DFT results

1. ScBiO$_{2}$Se (I4mm, No. 107): MACE-MPA-0 (machine-learned potential) volume 17.2 Å³/atom
2. InSbSe$_{2}$Te (R3m, No. 160), ε$_{biax}$ = +2% in the (0001) plane: HSE06@PBE (remark: doubtful: the step to a band edge, which was taken from another method's bands, may not hold here) calculated smallest direct gap 0.390 eV